compound; symmetry; case; theory; remark; result
cubic boron nitride; F-43m; H_i–S_N pair, charge +1, spin 1/2, about Cs symmetry, nucleus: S with 4 B at 1.72 to 1.80 Å, part of the defect, 1.72 Å from the atom with the most spin; DD-PBE0 on HSE06 geometries; this charge is never the stable one; "e²Qq/h of ³³S -3.41 MHz; N↑ − N↓ in the atom's Voronoi cell 0.035 electrons"
Ti(CH3)Cl2* → Ti(CH3)Cl* + Cl* on Si/Ti-terminated Ti5Si3(0001); -; -; r²SCAN+rVV10//rev-vdW-DF2; "this method puts whole depositions too far uphill; run without spin, with rev-vdW-DF2's change with spin added; the program warned about an electronic state"; ΔE_rxn (species adsorbed separately) -0.54 eV
amorphous Ga-Zn oxide (Ga:Zn = 1:2); -; "Zn atom (neighbours O at 1.96, 1.99, 2.04 and 2.17 Å; nearest metal Zn at 3.00 Å; 2.27 Å from the defect) at interstitial H (charge +1; as a hydroxyl; nearest metals Zn at 2.3 Å, Zn at 2.5 Å, Ga at 2.6 Å, Zn at 2.8 Å and Zn at 2.9 Å)"; LAK on r²SCAN geometries; "such values missed their lab check; a learned potential made the glass"; "zinc-67 quadrupolar coupling C_Q 23.8 MHz; electric-field-gradient (EFG) asymmetry η 0.40"
a-InGaZnO (In:Ga:Zn = 2:1:3); -; "Zn atom (bonded to 4 O; 2.68 Å from the defect) at interstitial H (charge -1; as H on metal; nearest metals Zn at 1.7 Å, Zn at 1.7 Å, Zn at 2.5 Å, Zn at 2.7 Å and In at 3.0 Å)"; HSE06 on r²SCAN geometries; "such values missed their lab check; a learned potential made the glass; usually not the lowest form at this charge; includes a lasting rearrangement of the glass"; zinc-67 quadrupolar coupling C_Q 16.0 MHz
substitutionally W-doped MgZnO2 (Pmc21), W_Mg on 3.12% of the Mg sites, 6.6×10²⁰ cm⁻³; -; ordered alloy, periodic array of neutral dopants, at the undoped r2SCAN lattice, site symmetry m, no spin-orbit coupling; TASK on r²SCAN geometries; "not checked against measurements; another form is close in energy, and other methods may prefer it; one dopant per cell can't show mixed charge states"; free-electron density normalized to the dopant density (n/N_dop) 1
amorphous In-Ga-Zn oxide (In:Ga:Zn = 5:1:6); -; "O atom (bonded to 1 In and 3 Zn; 3.98 Å from the defect) at an O vacancy holding one H (charge -1; as H on metal; the missing O was bonded to 4 Zn; nearest metals Zn at 1.8 Å, Zn at 1.9 Å, Zn at 2.1 Å, Zn at 2.1 Å and Ga at 3.5 Å)"; r²SCAN; "not checked against measurements; a learned potential made the glass; it may ionize in a larger cell; metals trap two of the electrons, and in HSE06 such forms are almost never as stable as charge +1; without the cell's charged background, about 0.2 eV higher per unit of positive charge; with the core hole its sign may differ"; "initial-state O 1s binding energy relative to the average for oxygen in the defect-free film 0.11 eV; ΔE_B(O 1s, initial state) with respect to the same site in the defect-free cell -0.30 eV"
subsurface interstitial Cl under the Si-terminated IrSi(011) surface; -; axes b < a < c, 1.3 Cl atoms/nm², most stable site up to 2.15 Å deep; rev-vdW-DF2; "a host atom moved far off its site; metastable, as a structure with a displaced host atom lies over 1 eV lower"; "Cl vib. freq. (fixed host, min. of 3 modes) 241 cm^-1; intermediate frequency among the three frozen-host vibrational modes of the chlorine atom 304 cm^-1; highest of three vibrational eigenfrequencies with only the Cl atom free to move 327 cm^-1"
a-In-Ga-O (cation ratio In:Ga = 2:1); -; "O atom (bonded to 1 In and 2 Ga; 3.90 Å from the defect) at interstitial H (charge +1; as a hydroxyl; nearest metals In at 2.6 Å, In at 2.8 Å, In at 2.8 Å, Ga at 3.3 Å and In at 3.6 Å)"; r²SCAN; "such values missed their lab check; a learned potential made the glass"; "¹⁷O QCC (C_Q) 2.38 MHz; electric-field-gradient (EFG) asymmetry η 0.25"
dissociation of CH4* into CH3* and H* on the Si-terminated NbSi2(10-12) surface precovered with 15.6 Si atoms/nm²; -; 1.53 nm² cell; harmonic transition-state theory on r²SCAN+rVV10//rev-vdW-DF2; "the same calculation in rev-vdW-DF2 missed its lab check on clean surfaces' barriers; the layer has a lower arrangement that the search missed; the layer is metastable; may be too fast, as any rise to the separated fragments isn't counted"; log10 of the reaction probability per incident gas molecule at 300 °C -16.3
InGaZnO4; P2/m; Hf on In's site next to a vacancy of In, Ga and Zn ordered in rows, charge -1, spin 1/2, on the In site with 6 O at a mean 2.19 Å and the In site with 6 O at a mean 2.19 Å, about C1 symmetry, nucleus: In with 6 O at 2.11 to 2.26 Å, 3.99 Å from the atom with the most spin; DD-PBE0 on HSE06 geometries; the isotropic part lacks core polarization; "indium-115 isotropic HFC constant -3.11 MHz; axial component of the ¹¹⁵In hyperfine tensor, (A∥ − a_iso)/2 0.24 MHz"
reaction Mo(N(CH3)2)4* → Mo(CH3NCH2)(N(CH3)2)3* + H* on Mo(110) precovered with 9.1 NH per nm²; -; 1.75 nm² cell; harmonic transition-state theory on rev-vdW-DF2; "this method missed its lab check on clean surfaces' barriers; the layer rearranges into a higher form than its reference, and a lower one may exist; the layer has a lower arrangement that the search missed; may be too fast, as any rise to the separated fragments isn't counted"; "log10 of the forward rate constant in s⁻¹ at 200 °C 9.1; log10 of the forward rate constant in s⁻¹ at 300 °C 9.7; log10 of the forward rate constant in s⁻¹ at 400 °C 10.2"
amorphous In-Ga oxide (In:Ga = 1:2); -; O atom (of those within 4 Å) whose 1s level changes most at an O vacancy holding two H (charge 0); LAK ΔSCF on r²SCAN geometries; "not checked against measurements; a learned potential made the glass; some sites include a lasting rearrangement of the glass"; "ΔE_B(O 1s) relative to the O average in the defect-free film (mean of 8 sites) -0.26 eV; ΔBE(O 1s) relative to the O mean in the defect-free film (min of 8 sites) -0.99 eV; shift in O 1s core-electron binding energy (ΔCEBE) from the O average of the film without defects, maximum of 8 sites 0.58 eV; 1-sigma scatter of the oxygen 1s core-electron binding energy shift (ΔCEBE) across 8 sites 0.48 eV"
AlN(10-10) fully covered with Al–NH2 and N–H groups (one adsorbate per top-layer Al or N); -; "band of the N-C stretch of CH3 bonded to N (mixed with the C-C stretch of CH3 bonded to C; the 3rd highest in wavenumber of 3 such; 2 modes per cell) at the reacting site after the step N-H* + Hf(NEtMe)4 → N-Hf(NEtMe)3* + HNEtMe, 0.9 nm² cell"; r²SCAN+rVV10; "not checked against measurements; noisy force constants; the product may have lower forms"; IR intensity per cell from the dynamic dipole normal to the surface 4.0 km/mol
a-InGaZnO (In:Ga:Zn = 10:1:1); -; "O atom (bonded to 2 In and 2 Zn; 3.33 Å from the defect) at an O vacancy holding one H (charge +1; as H on metal; the missing O was bonded to 4 In; nearest metals In at 2.1 Å, In at 2.1 Å, In at 2.5 Å, In at 2.9 Å and Zn at 3.7 Å)"; r²SCAN; "such values missed their lab check; a learned potential made the glass"; "¹⁷O QCC (C_Q) 1.72 MHz; electric-field-gradient (EFG) asymmetry η 0.31"
K at an Ta site in a-TaC; -; mean over sites; r²SCAN; "not checked against measurements; a learned potential made the glass"; substitution energy relative to bulk K and bulk Ta 4.42 eV
Zn-Si co-doped wurtzite AlN with 16.7% Zn and 16.7% Si on the cation sites; -; (0001) film at -2% biaxial strain, one quasi-random Al32Zn8Si8N48 cell, uniform polarization reversal through the layered hexagonal structure; r²SCAN; "the same calculation in r2SCAN+rVV10 missed its lab check; real films switch at far lower fields"; "theoretical intrinsic coercivity from the steepest slope of the polarization-reversal path, forward 54.6 MV/cm; backward intrinsic coercive field (maximum-slope estimate from the switching path) 56.3 MV/cm"
cubic magnesium cadmium telluride (Mg3CdTe4); P-43m; point defect Cr_i, an ordered alloy; r²SCAN+rVV10 with HSE06 band edges; "a lower state may be missing; such peaks were too low in GaN"; emission peak energy for radiative electron capture in charge state +2 2.07 eV
reconstructed bare m-HfO2 (001), with O swapped for 2 F at 2.8 nm⁻²; -; recoil ejection of Hf from the surface, kick along the outward normal to the Hf atom, which has 4 Hf-O and 2 Hf-F bonds to the surface and lies 1.21 Å below the highest atom, 1.06 nm² cell at 0 K; r²SCAN+rVV10 on r²SCAN geometries; not checked against measurements; energy to remove a neutral Hf atom to infinity without relaxation 25.86 eV
zincblende gallium arsenide; F-43m; Li_i–Ga_As pair, charge 0, Cs but nearly C3v symmetry, local vibrational mode: the 3rd highest of 4; HSE06 at r²SCAN's lattice; -; harmonic wavenumber for a supercell of 64 lattice sites with single-k-point sampling 363 cm^-1
perovskite-type CaTiO3 in which strontium replaces 1 of the calcium atoms and zirconium replaces 1 of the titanium atoms in 8 formula units; -; one quasi-random cell, stress-free, space group P1, pseudocubic axes a ≤ b ≤ c, single domain at 0 K and fixed strain; r²SCAN+rVV10 with PBEsol's Born charges and ε∞; "this method missed its lab check; the perovskite cell's tilts and polarity may come from its cation order; the cell is polar, so this may be a frozen ferroelectric's response; r2SCAN+rVV10 overestimates undoped CaTiO3's permittivity"; "average total (electronic + ionic) dielectric constant 150; static dielectric constant along a 187; static relative permittivity along the b axis 163; static relative permittivity along the c axis 98.9"
Ca5Zr4O13 (Ruddlesden-Popper); -; stress-free, space group Cmc21, the ideal Ruddlesden-Popper cell's axes a ≤ b; r²SCAN+rVV10; not checked against measurements; "average Zr polar off-centering along a 0.022 Å; mean polar displacement Δ_Zr along b 0.022 Å; mean polar off-centring of zirconium along the c axis 0.000 Å; ionic polarization calculated from formal charges 8.4 μC cm⁻²"
hydrogen-occupied oxygen vacancy (one H) in a-In-W-Zn-O, metal atomic ratio In:W:Zn = 3:1:2; -; Fermi level at the conduction band minimum, against ½O2 and ½H2; HSE; "a learned potential made the glass; not checked against measurements; single trapped electrons weren't searched, and may be lower in hybrids; at some sites another trap is over 1 eV lower"; σ(E_f) over sites, q = -1 0.69 eV
wurtzite gallium nitride; P63mc; V_N–As_N pair, net spin 1 μB at charge 0 and 0 μB at charge -1; r²SCAN; such barriers missed their lab check, and real ones can be far lower; "classical electron-capture energy barrier from the crossing of the configuration-coordinate curves, initial charge 0 0.10 eV; Marcus activation energy for electron capture by the defect in charge state 0 0.10 eV; classical hole-capture energy barrier from the crossing of the configuration-coordinate curves, initial charge -1 1.46 eV; non-radiative hole-capture barrier by Marcus theory, starting from charge state -1 1.01 eV"
β-Si3N4(0001) slab capped with 6.0 NH2/nm² and 6.0 NH/nm²; -; "etch step (*N)2Si(OH)2 + HF(g) → (*N)SiF(OH)2 + *NH (HF breaking the Si-N back bond; once the site has reacted with 1 H2O; the site also has a dative bond to *NH2), 1.50 nm² cell"; HSE06-D3(BJ)//r²SCAN+rVV10 with a CCSD(T) cluster correction; "r2SCAN+rVV10 missed its lab check on barriers; a higher saddle may lie on the way; a lower path may exist; includes the relief of any strain from the step before; other bonds change too"; reverse activation barrier 2.50 eV
silicon vacancy on the silicon-terminated (101) face of LaSi2 in the ThSi2 structure; -; top atoms shifted to the lowest form found in the cut's own cell; r²SCAN; "this method missed its lab check on pure metals' adatoms; a lower path may exist; this form of the face wouldn't be stable in equilibrium"; migration energy perpendicular to [010] 1.66 eV
hydroxylated anatase TiO2(001) slab with 4.7 terminally bound OH per nm² of surface; -; "C atom (bonded to H and 2 C; one of 5 alike) of intact adsorbed aniline, coverage 0.78 per nm²"; r²SCAN on r²SCAN+rVV10 geometries; the real surface's full reconstruction is left out; "ground-state QTAIM charge of C -0.11 e; q_Bader(C) with the core hole (hole charge included) -1.25 e; ΔN_Bader of the adsorbate (core-hole state minus ground state, overestimates charge transfer) 0.12; range (max − min) of C 1s shifts over like atoms in the initial-state approximation 0.16 eV"
reaction Ru(CH2CHCH2)2(cod)* → Ru(CH2CHCH2)(CH2CCH2)(cod)* + H* on Ru(0001) precovered with 1.9 CH2CHCH2 per nm²; -; 1.59 nm² cell, cod: 1,5-cyclooctadiene; rev-vdW-DF2; "this method missed its lab check on clean surfaces' barriers; any barrier to entering the layer is left out"; E_TS − E(gas-phase reactant) -0.54 eV
wurtzite ZnO, clean (10-10) surface; -; ordered monolayer of the amine C18H39N (R-NH2 → RNH2*, R = octadecyl), 2.98 molecules per nm², 1 per cell; BEEF-vdW on rev-vdW-DF2 geometries; "this kind of calculation missed its lab check; such changes were mostly too negative"; change in work function after coating, taken as the vacuum-level step with band bending neglected -2.02 eV
orthorhombic zirconium disilicide; Cmcm; freestanding [100]-oriented nanowire, 0.59 nm in diameter,, 6 atoms per repeat, as Zr2Si4; RPBE on rescaled r²SCAN geometries; -; "maximum magnetic moment per atomic site 0.10 μ_B; lowest site magnetic moment (largest moment taken as positive) 0.00 μ_B; sum of local magnetic moments per 6-atom cell 0.30 μ_B"
cubic niobium carbide; Fm-3m; F interstitial migration, at rest F takes a site of C and pushes that atom out, under 1 bar of F2, as if the solution stayed dilute and no compound formed; RPBE + harmonic transition-state theory on rescaled r²SCAN geometries and vibrations; "not checked against measurements; the defect's cell may have distorted, which slightly raises its energy; one saddle of the network is mostly a move of host atoms, with an assumed prefactor"; "base-10 logarithm of the permeability in atoms per meter per second at 100 °C -35.5; base-10 logarithm of the permeability in atoms per meter per second at 400 °C -11.8; base-10 logarithm of the permeability in atoms per meter per second at 800 °C -0.7"
the reaction Ni(cyclo[CCHCHCHCH])* → Ni* + cyclo[CCHCHCHCH]* on Al-terminated NiAl(100); -; -; RPBE//rev-vdW-DF2; the saddle has no imaginary mode on a rigid slab; transition-state energy relative to the adsorbed reactant 0.34 eV
elementary step CH3CHC* → CH2CHC* + H* on the Al/Cu-terminated η2-CuAl(001) surface, with cell axes ordered b < c < a; -; -; RPBE//rev-vdW-DF2; not checked against measurements; ΔE_rxn (species adsorbed separately) 0.62 eV